AMSET without the carriers' screening of phonons (r2SCAN's bands fitted to HSE06's, with spin-orbit coupling) run on rocksalt magnesium selenide (space group Fm-3m) finished: mobility of holes at 600 K by AMSET = 5 cm²/(V s), peak power factor with holes at 600 K by AMSET = 9.0 μW/(cm K²), Seebeck coefficient with 10¹⁹ holes per cm³ at 600 K by AMSET = 448 μV/K, peak figure of merit with holes at 600 K for an assumed lattice = 0.35, mobility of holes at 600 K by AMSET along the second-best axis = 5 cm²/(V s), rate at which polar phonons scatter holes in the pure crystal at 600 K = 326.6 per ps
Boltzmann equation in r2SCAN+rVV10 run on AlGeSe3 (space group P-31m) finished: share of the lattice thermal conductivity that is tunnelling between modes at 300 K by the Boltzmann equation in r2SCAN = 3.00 %, ratio of the lattice thermal conductivity in r2SCAN with dispersion forces at 300 K in the best direction to that in the worst = 5.5, lattice thermal conductivity in its worst direction at 300 K by the Boltzmann equation in r2SCAN = 1.60 W/(m K), mean width of the phonons, as a share of their frequency, in r2SCAN with dispersion forces at 300 K = 2.1 %, mean lattice thermal conductivity at 300 K by the Boltzmann equation in r2SCAN = 6.38 W/(m K)
r2SCAN+rVV10 run on MgZn2Te3 (space group Cc) finished: lattice thermal conductivity in its best direction at 300 K by the Boltzmann equation in r2SCAN = 12.36 W/(m K)
DFT-r2SCAN run on GaMg2CuSe4 (space group I-4), temperature: 300 finished: lattice thermal conductivity in its best direction at 300 K by the Boltzmann equation in r2SCAN = 6.60 W/(m K), mean lattice thermal conductivity with one isotope of each element at 300 K by the Boltzmann equation in r2SCAN = 6.62 W/(m K), share of the heat-carrying phonons' scattering that is by four-phonon collisions at 300 K by the Boltzmann equation in r2SCAN = 15.4 %, free path beyond which half of the heat is carried at 300 K by the Boltzmann equation in r2SCAN = 122.8 nm, lattice thermal conductivity along a at 300 K by the Boltzmann equation in r2SCAN = 6.60 W/(m K), lattice thermal conductivity along b at 300 K by the Boltzmann equation in r2SCAN = 6.60 W/(m K)
r2SCAN, of the electrons alone, at long wavelengths run on MgCuAgSiS4 (space group Pc) finished: birefringence = 0.091, refractive index = 2.375
HSEsol run on GaCd2CuTe4 (space group I-4) finished: volume = 30.1 Å³ per atom
r2SCAN+U run on NiRaS2 (space group Cmcm) finished: bulk modulus = 46 GPa
DFT-r2SCAN run on ZnBeGe2As4 (space group I-4) finished: density = 5.10 g/cm³, energy above competing phases = 9 meV/atom, cohesive energy = 3.29 eV/atom
r2SCAN+rVV10 run on Hf3SiC (space group Cmcm) finished: bulk modulus = 175 GPa
r2SCAN+U run on Cs3VF8 (space group P63mc) finished: calculated band gap = 0.56 eV
G0W0@r2SCAN run on Sc5Tl2Bi2 (space group Cmce) finished: lifetime of electrons at 2 eV by G0W0 = 3.4 fs, inelastic mean free path of electrons at 2 eV by G0W0 = 0.39 nm, inelastic mean free path of electrons at 5 eV by G0W0 = 0.3 nm, lifetime of holes at 2 eV by G0W0 = 5.6 fs, inelastic mean free path of holes at 2 eV by G0W0 = 1.3 nm
DFT-HSE06 run on GaAl2N3 (space group Cmc21), temperature: 300 finished: lattice thermal conductivity along c at 300 K by the Boltzmann equation in HSE06 = 114.71 W/(m K)
DFT-r2SCAN run on Ag3LaS3 (space group R-3) finished: volume = 22.9 Å³ per atom
r2SCAN+rVV10 run on CdSbP (space group C2) finished: calculated least direct gap = 1.08 eV
r2SCAN+U run on MnPtSeO6 (space group P-31c) finished: largest atomic moment = 4.28 μB, magnetisation = 0.00 T, lead of parallel spins over the best other order = -8 meV per magnetic atom
DFT-r2SCAN run on Sc2GeS (space group R-3m) finished: density = 4.14 g/cm³, energy above competing phases = 22 meV/atom, states at Fermi level = 0.20 per eV per atom